formula; system; functional; remark; result
amorphous oxide with a metal composition of In:Ga:Zn = 1:2:1; "O atom (bonded to 2 Ga and 1 Zn; 3.09 Å from the defect) at an O vacancy (charge +2; the missing O was bonded to 1 In and 2 Zn; nearest metals Zn at 2.0 Å, In at 2.0 Å, Zn at 2.1 Å, Ga at 3.5 Å and In at 3.7 Å)"; HSE06 on r²SCAN geometries; "such values missed their lab check; a learned potential made the glass; includes a lasting rearrangement of the glass"; ¹⁷O quadrupole coupling C_Q (eQV_zz/h) 6.40 MHz
amorphous In-Ga oxide (In:Ga = 2:1); "O atom (bonded to 2 In and 1 Ga; 3.88 Å from the defect) at an O vacancy (charge 0; the missing O was bonded to 4 In; nearest metals In at 1.8 Å, In at 1.9 Å, In at 2.4 Å, In at 2.5 Å and Ga at 3.5 Å)"; r²SCAN; "such values missed their lab check; a learned potential made the glass; the sign means little, as η is near 1"; "¹⁷O quadrupole coupling C_Q (eQV_zz/h) 4.12 MHz; electric-field-gradient (EFG) asymmetry η 0.90"
amorphous ternary oxide containing indium and zinc in a mole ratio of 5 to 1; O atom (bonded to 2 In and 1 Zn at 1.89 to 2.12 Å), defect-free, quenched sample 4; LAK on r²SCAN geometries; "such values missed their lab check; a learned potential made the glass"; ¹⁷O quadrupole coupling C_Q (eQV_zz/h) 5.94 MHz
amorphous ternary oxide containing gallium and zinc in a mole ratio of 2 to 1; "O atom (bonded to 2 Ga and 2 Zn; 3.68 Å from the defect) at interstitial H (charge -1; as a hydroxyl; nearest metals Ga at 2.3 Å, Zn at 2.4 Å, Ga at 2.5 Å, Ga at 2.5 Å and Zn at 2.7 Å)"; HSE06 on r²SCAN geometries; "such values missed their lab check; a learned potential made the glass; metals trap two of the electrons; includes a lasting rearrangement of the glass"; ¹⁷O quadrupole coupling C_Q (eQV_zz/h) 3.06 MHz
amorphous In-Zn oxide (In:Zn = 1:1); "O atom (bonded to 2 In and 2 Zn; 2.97 Å from the defect) at interstitial H (charge -1; as H on metal; nearest metals Zn at 1.6 Å, Zn at 1.6 Å, In at 2.9 Å, In at 2.9 Å and In at 3.2 Å)"; HSE06 on r²SCAN geometries; "such values missed their lab check; a learned potential made the glass; usually not the lowest form at this charge; includes a lasting rearrangement of the glass"; ¹⁷O quadrupole coupling C_Q (eQV_zz/h) -4.22 MHz
amorphous ternary oxide containing gallium and zinc in a mole ratio of 1 to 1; "O atom (of a hydroxyl; neighbours Zn at 1.89 Å (which has 2 O), Zn at 1.97 Å (4 O); H at 0.984 Å; 0.98 Å from the defect) at interstitial H (charge -1; as a hydroxyl; nearest metals Zn at 2.3 Å, Zn at 2.4 Å, Ga at 2.6 Å, Zn at 2.9 Å and Ga at 2.9 Å)"; HSE06 on r²SCAN geometries; "such values missed their lab check; a learned potential made the glass; metals trap two of the electrons; includes a lasting rearrangement of the glass"; "¹⁷O quadrupole coupling C_Q (eQV_zz/h) -4.73 MHz; electric-field-gradient (EFG) asymmetry η 0.28"
amorphous ternary oxide containing gallium and zinc in a mole ratio of 5 to 1; O atom (bonded to 3 Ga at 1.79 to 1.99 Å), defect-free, quenched sample 7; r²SCAN with semicore states; "such values missed their lab check; a learned potential made the glass"; ¹⁷O quadrupole coupling C_Q (eQV_zz/h) 5.11 MHz
amorphous InGaZnO4 of low density (5.53 g/cm³); "O atom (bonded to 2 In, 1 Ga and 1 Zn; 3.09 Å from the defect) at an O vacancy with one H 2.7 Å away (charge -1; as H on metal; the missing O was bonded to 2 In and 1 Zn; the metals nearest to the vacant site are Zn at 1.7 Å, In at 1.7 Å, In at 2.3 Å, Zn at 3.2 Å and In at 3.3 Å)"; r²SCAN; "such values missed their lab check; a learned potential made the glass; metals trap two of the electrons, and in HSE06 such forms are almost never as stable as charge +1"; "¹⁷O quadrupole coupling C_Q (eQV_zz/h) -3.36 MHz; electric-field-gradient (EFG) asymmetry η 0.52"